First-principles data

## WMo in Cmmm
PBE results
average volume per atom: 16.0 Å3/atom

## AlWTiC in P-6m2, hexagonal, 33% unlike-species pairs, P-6m2 ordering
LDA results
average volume per atom: 13.0 Å3/atom

## Ba2AsTaO6 in Pmm2
PBEsol results
lowest zone-centre optic mode frequency (negative when imaginary): -341.2 cm^-1

## GaI3O9 in P6_3, hexagonal
PBEsol results
lowest zone-centre optic mode frequency (negative when imaginary): 66.38 cm^-1
average high-frequency dielectric constant: 4.556
long-wavelength refractive index n∞ averaged over polarisation directions: 2.135
linear birefringence (e-ray index minus o-ray index): -0.091